First-principles data

Formula & Symmetry & Theory & Result \\
\hline
I$_{6}$Pu$_{2}$Tl & No. 162 & r²SCAN+rVV10 & enthalpy of formation -1.3 eV atom⁻¹ \\
CuHfY & No. 139 & r²SCAN & intraband plasma frequency 1.58 eV; square root of the mean-square Fermi velocity 2.43 ×10⁵ m/s; λ × ρ$_{0}$ 52.0 ×10⁻¹⁶ Ω m²; minimum plasma frequency 1.44 eV; largest principal value of ω$_{p}$ 1.64 eV; electrical resistivity times electron mean free path (ρ·λ) for transport along the best axis 47.1 ×10⁻¹⁶ Ω m² \\